1. β-N₄Si₃, defect pair of interstitial hydrogen and silicon-site aluminum, charge -1, spin 1/2, about Cs symmetry, nucleus: N with 3 Si at 1.73 to 1.75 Å, 2.46 Å from the atom with the most spin: r2SCAN on HSE06 geometries (remark: this charge is never the stable one; in a test radical the isotropic part was over 25% off the all-electron value) isotropic hyperfine parameter A_iso of ¹⁴N 5.72 MHz, b(¹⁴N) in A∥ = a + 2b 2.83 MHz
2. decomposition of adsorbed CNC(CH₂)NC to adsorbed CH₂CNC and adsorbed CN on the Rh(111) surface: RPBE//rev-vdW-DF2 (remark: not checked against measurements) ΔE_r (each adsorbed species calculated separately) 0.96 eV
3. beta-Ga₂O₃ [C2/m], interstitial hydrogen, net charge +1 e: GGA-PBEsol (remark: rough, as an atom is too loosely held to be harmonic) k_stretch(H–O) for the 2 nearest O atoms 1.0 eV/Å², k_stretch(H–Ga) for the 4 nearest Ga atoms 2.6 eV/Å²
4. V_O with added F near the a-Al₂O₃/a-In₃GaZn₂O₈ interface, 0.4 Å into the a-In₃GaZn₂O₈ from interface 1: r2SCAN meta-GGA (remark: one site in one model; a lower structure may be missing; not checked against measurements) binding energy relative to interstitial F 5.9 Å into amorphous In₃GaZn₂O₈, bound positive, Fermi level at the amorphous In₃GaZn₂O₈ valence band edge 0.79 eV, binding energy versus interstitial F 5.9 Å into amorphous In₃GaZn₂O₈, positive if bound, E_F at the center of the a-In₃GaZn₂O₈ band gap 0.79 eV, fluorine binding energy with respect to interstitial F 5.9 Å into amorphous In₃GaZn₂O₈ (positive = bound), Fermi level at the conduction-band minimum of amorphous In₃GaZn₂O₈ 0.79 eV
5. gas-phase dissociative ionization e⁻ + MoO(NMe2)2 → MoO(NMe2)⁺ + NMe2 + 2 e⁻: B2GP-PLYP-D3(BJ)//ωB97X-D3(BJ) (remark: not checked against measurements) thermochemical onset at 0 K 10.57 eV
6. gas-phase reaction HfCl4 + Si(NH2)4 → Hf(NH2)Cl3 + SiCl(NH2)3, second reactant: a molecular model of an amino group; surface modeled: silicon nitride: transition-state theory with Eckart tunneling on ωB97M-V//ωB97X-D3(BJ) (remark: not checked against measurements; the pair has a much lower bound form, so the molecule may stay on the site instead; another of the model's groups binds in the highest saddle, which may lie too low; overstated, as the saddle lies below the reactants; the pair may be trapped as a complex) log10 of the reaction efficiency k/k_coll at 100 °C in the high-pressure limit -3.2, log10 of the reaction efficiency k/k_coll at 200 °C in the high-pressure limit -3.9, log10 of the reaction efficiency k/k_coll at 300 °C in the high-pressure limit -4.4, log10 of the reaction efficiency k/k_coll at 400 °C in the high-pressure limit -4.8
7. surface reaction MoH₂_ads → MoH_ads + H_ads on single-crystal Mo(111): rev-vdW-DF2 transition-state Mo–H bond length for the bond being broken 3.12 angstrom, magnitude of the TS imaginary frequency with the slab atoms held fixed 133 cm^-1, q_Bader(ads) at the TS -0.73 e, ZPE correction to E_a,fwd -0.06 eV
8. Cl-adsorbed NiSi(010) (14.2 atoms/nm² on the bare surface, Pnma setting with b shortest), 1.13 nm² slab cell: r2SCAN+rVV10 (remark: a rebuilt layer, which a real surface needn't reach; the starting surface has a lower form) Q_Bader (mean, before modification) of surface Ni that ends up bonded to 1 added Cl -0.44 e, mean QTAIM (Bader) atomic charge of surface Ni in the modified surface, 1 added Cl attached -0.22 e, average initial length of the Ni–Si back bonds left unbroken by the modification, for surface Ni atoms that bond to 1 added Cl 2.309 angstrom, mean interatomic distance along intact Ni–Si back bonds in the modified surface, for surface Ni binding 1 added Cl 2.310 angstrom
9. GaClI₂⁺ → GaClI⁺ + I (gas phase): ωB97M-V//ωB97X-D3(BJ) (remark: not checked against measurements) reaction energy for dissociation at 0 K 0.85 eV
10. gas-phase reaction GeCp2 → GeCp + Cp: ωB97M(2)//PBE0-D3(BJ) (remark: not checked against measurements) bond dissociation enthalpy at 298 K 286.0 kJ mol⁻¹
11. amorphous InGaZnO_x (In/Ga/Zn molar ratio 3/1/1), O atom (bonded to 3 In and 1 Ga; 2.59 Å from the defect) at an O vacancy holding one H (charge -1; as H on metal; the missing O was bonded to 3 In and 1 Ga; nearest metals Ga at 1.4 Å, In at 2.0 Å, In at 2.5 Å, In at 3.6 Å and Ga at 3.9 Å): LAK on r2SCAN geometries (remark: such values missed their lab check; a learned potential made the glass; metals trap two of the electrons, and in HSE06 such forms are almost never as stable as charge +1) ¹⁷O NMR quadrupolar coupling parameter C_Q 2.64 MHz
12. gas-phase ion-pair formation e⁻ + HfCl(NMe2) → HfCl⁺ + NMe2⁻ + e⁻: B2GP-PLYP-D3(BJ)//ωB97X-D3(BJ) (remark: not checked against measurements; the spin-orbit correction may lower a closed shell slightly too much) thermochemical onset at 0 K 10.75 eV
13. tetragonal perovskite BaO₃Ti, oxygen-site carbon, substitutional on Wyckoff letter c (multiplicity 2), titanium coordination number 2, mean neighbour distance 1.99 Å: DD-RSH-CAM (remark: the perfect host is probably unstable at 0 K) ε(4+/2−) − E_v 3.15 eV, E_c − ε(4+/2−) 1.21 eV
14. RuAl [Pm-3m], under a constant hydrostatic tension of 2 GPa, in tension along [111], other stresses relaxed, stress and strain counted from the hydrostatic state: r2SCAN meta-GGA (remark: run without spin, though a magnetic state lies lower at the highest stress; past the first instability in r2SCAN) min. Ru-Al distance at max. stress (neighbors defined at zero strain) 2.55 angstrom, max. Ru-Al interatomic distance at max. stress (zero-strain neighbor list) 3.04 angstrom, shortest interatomic distance d(Ru–Ru) at the highest stress for pairs that were neighbours before straining 3.1 angstrom, d_max(Ru–Ru) at peak stress over the neighbour pairs of the undeformed lattice 3.10 angstrom, shortest interatomic distance d(Al–Al) at the highest stress for pairs that were neighbours before straining 3.1 angstrom, d_max(Al–Al) at peak stress over the neighbour pairs of the undeformed lattice 3.10 angstrom
15. formation of the GeH₂(NH₂)⁺/NH₂⁻ ion pair in electron collisions with free GeH₂(NH₂)₂ molecules: r2SCAN-D4//ωB97X-D3(BJ) (remark: not checked against measurements) thermochemical onset at 0 K 9.76 eV
16. Si₂W [I4/mmm], C11b-type, under constant hydrostatic compression of 8 GPa: RPBE cell length a 3.201 angstrom, unit-cell edge length c 7.812 angstrom [observed: Si2W (MoSi2 type, I4/mmm) at ambient pressure: a = 3.21 Å]
17. self-trapped holes (a peroxide at charge +2) in amorphous Ga-Zn oxide (Ga:Zn = 5:1), on atoms within a few Å of an O site at the top of the valence band, originally bonded to Ga at 1.81 Å, Zn at 1.88 Å, Zn at 1.96 Å, Fermi level at the conduction band minimum, against the perfect film: HSE06 hybrid DFT (remark: a learned potential made the glass; not checked against measurements, and a related check on crystals missed; a single hole may be bound too weakly; one site in one model) defect formation energy, q = +1 2.63 eV
18. wurtzite GaN [P6₃mc], gallium on the nitrogen site, net spin moment: 1 μB for charge +3, 2 μB for charge +2, metastable defect configuration for charge +2: r2SCAN + one-dimensional multiphonon theory with HSE06 coupling (remark: one charge is never the lowest (negative U); a lower electronic state was found; one vibration describes it poorly; the carrier changes its orbital on the way; the repulsion is overstated; such values missed their lab check badly, and real capture can be far faster) σ_p(T = 300 K) for direct multiphonon capture of a hole at a defect of charge +2 4.3e-19 cm²
19. disordered RuO2 layer on Ru(0001), with 3.8 OH per nm² (a model of ruthenium's native oxide), reaction O-H* + Hf(NMe2)4 → O-Hf(NMe2)3* + HNMe2 (Hf(NMe2)4 = tetrakis(dimethylamido)hafnium), 1.57 nm² cell, gas at 10 Pa: transition-state theory on optB88-vdW//r2SCAN+rVV10 (remark: r2SCAN+rVV10 missed its lab check on sticking probabilities; its electronic state is in doubt; one patch of a glass that a learned potential made) log10 of the rate constant of the reverse reaction in s⁻¹ at 250 °C 10.6, log10 of the reaction probability at 250 °C 0.0
20. bare Si(100), with buckled dimers (p(2×2)) versus methylated amorphous SiO2 (a model of SiOCH), with 2.8 Si-CH3 and 1.4 OH per nm², initial uptake of AsH3 with no inhibitor, P_prec = 10 Pa: transition-state theory on HSE06-D3(BJ)//r2SCAN+rVV10 (no better than guessing on published processes) (remark: r2SCAN+rVV10 missed its lab check on sticking probabilities; first steps on ideal surfaces, not a film's selectivity; one patch of a glass that a learned potential made; the limits are for a further step that takes 1 s or no time; the slab may have a lower form; this approach missed its lab check on selectivity) lower bound on log10 of the ratio of the uptake rate on bare Si to that on SiOCH at 600 °C 14.1, log10 uptake rate ratio (bare Si/SiOCH, 600 °C, upper bound) 16.4
21. gaseous GaMe2(SH), name: dimethyl(sulfanyl)gallium: ωB97X-D3(BJ) distance between the central Ga atom and a coordinating C atom 1.963 angstrom, Ga–S distance 2.209 angstrom, C–Ga–C angle 127 °, smallest carbon–gallium–sulfur angle 115 °, largest carbon–gallium–sulfur bond angle 117 °
22. amorphous In-Ga mixed oxide with a molar In-to-Ga ratio of 1:2, In atom (bonded to 4 O and 1 H; to 5 O without the defect; 1.98 Å from the defect) at interstitial H (charge -1; as H on metal; nearest metals In at 1.8 Å, In at 2.0 Å, Ga at 2.8 Å, In at 3.0 Å and In at 3.6 Å): LAK on r2SCAN geometries (remark: such values missed their lab check, which had only other elements; a learned potential made the glass; usually not the lowest form at this charge; includes a lasting rearrangement of the glass) ¹¹⁵In quadrupolar coupling constant C_Q -177 MHz
23. Cl_i defect in amorphous In-Ga oxide, cation ratio In:Ga = 1:1, E_F = E_CBM, μ = ½E(Cl₂): r2SCAN meta-GGA (remark: a learned potential made the glass; not checked against measurements) standard deviation of the formation energy over sites, charge state -1 0.38 eV
24. V [Im-3m], coherent twin interface on the (112) plane, translated along the interface relative to the ideal geometry: r2SCAN meta-GGA (remark: not checked against measurements; a lower, probably false magnetic state was set aside) planar fault energy 228 mJ/m²
25. amorphous InGaZnO_x (In/Ga/Zn molar ratio 2/1/2), Zn atom (neighbours O at 1.92, 1.92, 2.02 and 2.09 Å; nearest metal Zn at 2.98 Å; 2.65 Å from the defect) at interstitial H (charge +1; as a hydroxyl; nearest metals In at 2.6 Å, Zn at 2.7 Å, In at 2.7 Å, In at 2.7 Å and In at 2.8 Å): HSE06 ΔSCF on r2SCAN geometries (remark: not checked against measurements; a learned potential made the glass; without the cell's charged background, about 0.2 eV higher per unit of positive charge) Zn 2p XPS binding energy shift vs. the mean over Zn atoms in the defect-free film 0.18 eV
26. gas-phase dissociative electron attachment e⁻ + Zr(MeCp)Me(OMe) → Zr(MeCp)Me + OCH3⁻: PBE0-D3(BJ)//ωB97X-D3(BJ) (remark: not checked against measurements) thermochemical onset at 0 K 3.52 eV
27. Al₃Ti [I4/mmm], interstitial carbon, D0₂₂ phase: PBEsol + defect scattering theory (remark: not checked against measurements) orientationally averaged specific residual resistivity (dilute limit) 5.07 μΩ cm per at.%
28. AuSi₃Sr [I4mm], at the r2SCAN equilibrium geometry: r2SCAN+SOC ρ₀λ product along a (constant mean free path approximation) 14.8 ×10⁻¹⁶ Ω m², product of bulk resistivity and electron mean free path for current along c, with constant mean free path 52.1 ×10⁻¹⁶ Ω m², ρλ product (constant mean free path, from the direction-averaged conductivity) 19.4 ×10⁻¹⁶ Ω m²
29. InGaZnO4 [P2/m], F on O's site, with its cations ordered, in its lowest form at each charge: DD-r2SCAN (remark: not checked against measurements) lowest principal value of the elastic dipole tensor for q = +1, E_F = E_VBM (positive = expansive) 1.5 eV, second-largest principal value of the elastic dipole tensor P_ij at q = +1 with the Fermi level at the valence band edge (positive sign for expansion) 2.8 eV, maximum eigenvalue of the elastic dipole tensor P_ij for q = +1 and E_F = E_VBM (positive = expansive) 6.7 eV
30. the gas-phase reaction OCHNCO → NCHO + CO: CCSD(T)//PBE0-D3(BJ) (remark: not checked against measurements) ΔH_rxn at 298 K 340.7 kJ mol⁻¹
31. Si2N2O [Cmc21], vacancy of Si, net spin 1 μB at charge -1 and 0 μB at charge -2, in a metastable form at charge -2: HISS (remark: one charge is never the lowest (negative U); from an extrapolated curve; such barriers missed their lab check, and real ones can be far lower) classical hole-capture energy barrier from the crossing of the configuration-coordinate curves, initial charge -2 0.83 eV
32. amorphous SiO2 with 4.1 Si-CH3 per nm², etch step (*O)3Si(CH3) + H2O(g) → (*O)3Si(OH) + CH4(g) (H2O replacing CH3), at the Si that starts bonded to O at 1.61, O at 1.64, O at 1.66 and C at 1.84 Å, whose 1.84 Å bond breaks, 1.45 nm² cell: HSE06-D3(BJ)//r2SCAN+rVV10 (remark: may include the release of crowding strain; one patch of a glass that a learned potential made; one site of one small amorphous model) computed E_LUMO − E_HOMO of the reacted thin slab (surface states counted, any gas product removed) 6.79 eV, E_HOMO of the reacted slab (E_vac = 0, any gas product removed) -7.79 eV, lowest unoccupied orbital energy ε_LUMO of the slab relative to E_vac (post-step, any volatile product removed) -1.00 eV